Calculated properties

We ran r2SCAN on a Vac_{C}^× center in Ti2HfC3 (Immm, no. 71) and found that its change in net magnetic moment per vacancy is 0.00 μB.
When VBa6O8 (Fm-3m, no. 225) is calculated with HSE06, the calculated VBM–CBM gap is 2.4 eV.
When a Co_{i} center in Ru7Ba2O18 (P-1, no. 2) is calculated with r2SCAN (remark: may include the filling of a band), the interstitial cobalt binding energy is 0.25 eV.
We ran r2SCAN on a Co_{i} center in Zr3O (R32, no. 155) and found that its interstitial cobalt binding energy is -1.40 eV, its ΔV on adding one Co atom is 12.0 Å³ and its difference in total cell magnetic moment (with minus without one interstitial Co atom) is 0.00 μB.
When the (10-1) surface of NbTe3 (P21/m) is calculated with rev-vdW-DF2, the WF is 4.7 eV.
We ran r2SCAN on MnAl2Si (P63/mmc) and found that its maximum atomic magnetic moment μ_max is 0.81 μB, its saturation magnetization is 0.00 T, its abs(P(E_F)) is 0.00 % and its energy of the lowest non-ferromagnetic order relative to the ferromagnetic state is -12 meV per magnetic atom.
When TeSO4(0 1 0) (Cc, no. 9) is calculated with band alignment (HSE06, as a correction to r2SCAN), the ΔE_c vs cubic SiC (HSE06) is 0.75 eV, the valence-band discontinuity ΔE_v seen by holes from cubic SiC (HSE06 hybrid functional) is 1.32 eV and the min(CBO, VBO) vs. cubic SiC (HSE06, most stable face) is 0.75 eV.
We ran r2SCAN on CaFeP (P4/nmm) (remark: the magnetic order is undecided) and found that its magnetization M is 1.0 μ_B/atom.
We ran r2SCAN on the (121) surface of TaPt4 (I4/m) and found that its γ_surf is 1.8 J/m2.
When MnTa (Pm-3m, no. 221) is calculated with the RPA on formation and cohesion (on r2SCAN's orbitals), the atomisation energy per atom within the random phase approximation (RPA) is 5.49 eV atom⁻¹.
We ran r2SCAN on ZrMnCuS4 (Imma, no. 74) and found that its mass per unit volume is 4.17 g cm⁻³, its energy above the convex hull of competing phases is 11 meV atom⁻¹, its cohesive energy per atom is 4.69 eV atom⁻¹ and its DOS at the Fermi level is 0.27 per eV per atom.
We ran r2SCAN on Ag2SiSe3 (P21/c, no. 14) and found that its calculated VBM–CBM gap is 1.1 eV.